Calculated properties

## monoclinic ordered As2S1.5Se1.5 in Cm, freestanding sheet, 1L nanosheet
PBE+D3(BJ) results
hole mass (harmonic mean over directions): 0.423 m_e

## rhombohedral GeBiSbTe4 in R3m
rev-vdW-DF2 results
hole mass (harmonic mean over directions): 0.070 m_e

## trigonal MgSnPbBr6 in P312
LDA results
hole mass (harmonic mean over directions): 0.527 m_e

## monoclinic ScSb3Se2Te4 in Pm, freestanding sheet, 2-layer
PBE+D3(BJ) results
hole mass (harmonic mean over directions): 0.508 m_e